* titanium monosilicide (TiSi) [Pnma], S at an interstitial site, most stable site, S next to 4 Ti and 4 Si: DFT (r2SCAN) (remark: rough, from a coarse k-mesh) defect relaxation volume 18.1 Å3
* zincblende gallium arsenide [F-43m], Ta incorporated on the Ga sublattice, in its lowest form at each charge: DFT (r2SCAN) relaxation volume (charge state +2, electron reservoir at the VBM) 12.4 Å3, ΔV_rel (q = +2, EF = EC) 47.9 Å3, gradient of formation energy against tensile biaxial strain, (001) plane, charge +2, p-type limit (EF at VBM) -64 meV/%, formation energy change per unit tensile strain under [110] uniaxial stress, q = +2, EF at the valence band maximum -32 meV/%
* diamond (carbon), defect pair of a substitutional Sn dopant and H at an interstitial site, in its lowest form at each charge: hybrid DFT (HSE06) relaxation volume (charge state +1, electron reservoir at the VBM) 18.6 Å3, ΔV_rel (q = +1, EF = EC) 19.5 Å3, gradient of formation energy against tensile biaxial strain, (001) plane, charge +1, p-type limit (EF at VBM) -962 meV/%, lowest slope of formation energy vs. tensile strain among defect orientations, uniaxial stress along [110], charge +1, Fermi level at the valence band maximum -533 meV/%, strain coefficient of the formation energy (tension positive) for uniaxial loading along [110] with free lateral relaxation, most positive over orientations, charge +1, Fermi level at EV -419 meV/%
* wurtzite zinc oxide [P63mc], defect pair of Na incorporated on the Zn sublattice and Na incorporated on the Zn sublattice, in its lowest form at each charge: DD-r²SCAN (remark: not checked against measurements) relaxation volume (charge state -1, electron reservoir at the VBM) 11.4 Å3, ΔV_rel (q = -1, EF = EC) 8.9 Å3, gradient of formation energy against tensile biaxial strain, (001) plane, charge -1, p-type limit (EF at VBM) -145 meV/%, formation energy change per unit tensile strain under [100] uniaxial stress, q = -1, EF at the valence band maximum -40 meV/%
* zirconium disilicide (ZrSi2) [Cmcm], C at an interstitial site, another low site, C next to 3 Si and 2 Zr, 1.83 Å from the nearest ideal Si site: DFT (r2SCAN) (remark: rough, from a coarse k-mesh) defect relaxation volume 11.8 Å3
* aluminum (Al) [Fm-3m], I at an interstitial site, most stable site, I takes a site of Al and pushes that atom out, I next to 13 Al, host Al displaced off the lattice sites: DFT (r2SCAN) (remark: rough, from a coarse k-mesh) defect relaxation volume 45.6 Å3
* HZO (HfZrO4) [Pc], defect pair of N incorporated on the O sublattice and W incorporated on the Hf sublattice, an ordered alloy, in its lowest form at each charge: DFT (r2SCAN) (remark: not checked against measurements) relaxation volume in charge state 0 1.8 Å3
* niobium (Nb) [Im-3m], Ta-vacancy complex, in the lowest form on its migration path: DFT (r2SCAN) (remark: the same calculation in PBEsol missed its lab check) defect relaxation volume -7.7 Å3
* zincblende gallium phosphide, Co at an interstitial site, in the lowest form on its migration path: DFT-PBEsol (remark: a rival form or path lies close; not checked against measurements) relaxation volume (charge state +1, electron reservoir at the VBM) 4.1 Å3, ΔV_rel (q = +1, EF = EC) 0.8 Å3
* α-Al2O3 [R-3c], Mg on Al's site next to N on O's site, in its lowest form at each charge: hybrid DFT (HSE06) (remark: not checked against measurements) relaxation volume (charge state +1, electron reservoir at the VBM) 8.6 Å3, ΔV_rel (q = +1, EF = EC) 16.8 Å3
* sinoite (disilicon dinitride oxide), Ag at an interstitial site, in the lowest form on its migration path: DFT-PBEsol (remark: not checked against measurements) relaxation volume (charge state +1, electron reservoir at the VBM) -0.9 Å3, ΔV_rel (q = +1, EF = EC) 9.5 Å3
* wurtzite gallium nitride [P63mc], defect pair of F incorporated on the N sublattice and Zn incorporated on the Ga sublattice, in its lowest form at each charge: DFT (r2SCAN) (remark: not checked against measurements) relaxation volume (charge state +1, electron reservoir at the VBM) 6.4 Å3, ΔV_rel (q = +1, EF = EC) 12.1 Å3, gradient of formation energy against tensile biaxial strain, (001) plane, charge +1, p-type limit (EF at VBM) -154 meV/%, formation energy change per unit tensile strain under [100] uniaxial stress, q = +1, EF at the valence band maximum -52 meV/%
* monoclinic ZrO2 [P21/c], Y on Zr's site next to a vacancy of O, in its lowest form at each charge: DFT (r2SCAN) (remark: not checked against measurements) relaxation volume in charge state 0 4.5 Å3
* zincblende aluminum arsenide [F-43m], B at an interstitial site, in the lowest form on its migration path: DFT-PBEsol (remark: a rival form or path lies close; not checked against measurements) relaxation volume (charge state -1, electron reservoir at the VBM) 14.1 Å3, ΔV_rel (q = -1, EF = EC) 17.8 Å3
* monoclinic HfO2 [P21/c], C on O's site next to Sn on Hf's site, in its lowest form at each charge: DD-r²SCAN (remark: not checked against measurements) relaxation volume (charge state -2, electron reservoir at the VBM) 12.6 Å3, ΔV_rel (q = -2, EF = EC) 10.1 Å3, gradient of formation energy against tensile biaxial strain, (001) plane, charge -2, p-type limit (EF at VBM) -132 meV/%, formation energy change per unit tensile strain under [100] uniaxial stress, q = -2, EF at the valence band maximum -166 meV/%
* cubic Y2O3 [Ia-3], Zr on Y's site next to interstitial O, in its lowest form at each charge: hybrid DFT (HSE06) (remark: not checked against measurements) relaxation volume (charge state -1, electron reservoir at the VBM) 0.9 Å3, ΔV_rel (q = -1, EF = EC) -3.7 Å3, lowest (most negative or least positive) strain derivative of the formation energy among defect orientations, (001) biaxial tension, charge state -1, Fermi level at the valence band maximum -13 meV/%, (dE_f/dε_∥)_max over orientations, (001) biaxial strain, tension positive, q = -1, EF = E_VBM -6 meV/%, lowest slope of formation energy vs. tensile strain among defect orientations, uniaxial stress along [110], charge -1, Fermi level at the valence band maximum -27 meV/%, strain coefficient of the formation energy (tension positive) for uniaxial loading along [110] with free lateral relaxation, most positive over orientations, charge -1, Fermi level at EV 23 meV/%
* zincblende boron arsenide, defect pair of Be incorporated on the B sublattice and the B vacancy, in its lowest form at each charge: DFT (r2SCAN) (remark: the spin is unsure; the pair may not be bound; not checked against measurements) relaxation volume (charge state -2, electron reservoir at the VBM) 2.4 Å3, ΔV_rel (q = -2, EF = EC) 4.7 Å3, lowest (most negative or least positive) strain derivative of the formation energy among defect orientations, (001) biaxial tension, charge state -2, Fermi level at the valence band maximum -91 meV/%, (dE_f/dε_∥)_max over orientations, (001) biaxial strain, tension positive, q = -2, EF = E_VBM 85 meV/%, lowest slope of formation energy vs. tensile strain among defect orientations, uniaxial stress along [110], charge -2, Fermi level at the valence band maximum -86 meV/%, strain coefficient of the formation energy (tension positive) for uniaxial loading along [110] with free lateral relaxation, most positive over orientations, charge -2, Fermi level at EV 169 meV/%
* 3C-silicon carbide, defect pair of C on the Si site and N incorporated on the C sublattice, in its lowest form at each charge: DFT (r2SCAN) (remark: not checked against measurements) relaxation volume (charge state +1, electron reservoir at the VBM) -8.8 Å3, ΔV_rel (q = +1, EF = EC) -9.2 Å3, gradient of formation energy against tensile biaxial strain, (001) plane, charge +1, p-type limit (EF at VBM) 168 meV/%, lowest slope of formation energy vs. tensile strain among defect orientations, uniaxial stress along [110], charge +1, Fermi level at the valence band maximum 15 meV/%, strain coefficient of the formation energy (tension positive) for uniaxial loading along [110] with free lateral relaxation, most positive over orientations, charge +1, Fermi level at EV 163 meV/%
* diamond cubic silicon [Fd-3m], defect pair of a substitutional C dopant and Co at an interstitial site, in its lowest form at each charge: hybrid DFT (HSE06) relaxation volume in charge state 0 -23.9 Å3, lower bound over defect orientations of the formation energy change per unit tensile biaxial strain in the (001) plane, defect charge 0 151 meV/%, biaxial strain coefficient of the defect formation energy ((001) plane, tensile positive), highest value over all orientations, charge state 0 250 meV/%, strain derivative of the defect formation energy for uniaxial stress along [110] (tensile strain positive), charge state 0, minimum over defect orientations 71 meV/%, maximum ∂E_form/∂ε over orientations, uniaxial tension along [110] with lateral relaxation, charge state 0 137 meV/%
* bixbyite indium oxide [Ia-3], defect pair of Zr incorporated on the In sublattice and F at an interstitial site, in its lowest form at each charge: DD-r²SCAN (remark: not checked against measurements) relaxation volume in charge state 0 5.3 Å3, lower bound over defect orientations of the formation energy change per unit tensile biaxial strain in the (001) plane, defect charge 0 -66 meV/%, biaxial strain coefficient of the defect formation energy ((001) plane, tensile positive), highest value over all orientations, charge state 0 -57 meV/%, strain derivative of the defect formation energy for uniaxial stress along [110] (tensile strain positive), charge state 0, minimum over defect orientations -42 meV/%, maximum ∂E_form/∂ε over orientations, uniaxial tension along [110] with lateral relaxation, charge state 0 -1 meV/%
* β-gallium oxide [C2/m], defect pair of Mg incorporated on the Ga sublattice and a native Ga interstitial, in its lowest form at each charge: DFT (r2SCAN) (remark: not checked against measurements) relaxation volume (charge state +2, electron reservoir at the VBM) 11.0 Å3, ΔV_rel (q = +2, EF = EC) 25.4 Å3, gradient of formation energy against tensile biaxial strain, (001) plane, charge +2, p-type limit (EF at VBM) -43 meV/%, formation energy change per unit tensile strain under [100] uniaxial stress, q = +2, EF at the valence band maximum -48 meV/%
* rocksalt zirconium nitride, defect pair of F incorporated on the N sublattice and the N vacancy, in the lowest form on its migration path: RPBE (remark: not checked against measurements) defect relaxation volume 5.2 Å3
* low quartz (silica), defect pair of S incorporated on the O sublattice and S incorporated on the O sublattice, in its lowest form at each charge: hybrid DFT (HSE06) (remark: depends on the cell's size; not checked against measurements) relaxation volume (charge state +2, electron reservoir at the VBM) 12.1 Å3, ΔV_rel (q = +2, EF = EC) 45.8 Å3, gradient of formation energy against tensile biaxial strain, (001) plane, charge +2, p-type limit (EF at VBM) -91 meV/%, lowest slope of formation energy vs. tensile strain among defect orientations, uniaxial stress along [100], charge +2, Fermi level at the valence band maximum -45 meV/%, strain coefficient of the formation energy (tension positive) for uniaxial loading along [100] with free lateral relaxation, most positive over orientations, charge +2, Fermi level at EV -41 meV/%
* rutile germanium dioxide [P42/mnm], Au incorporated on the Ge sublattice, in its lowest form at each charge: DFT (r2SCAN) (remark: not checked against measurements) relaxation volume (charge state -1, electron reservoir at the VBM) 12.3 Å3, ΔV_rel (q = -1, EF = EC) 4.1 Å3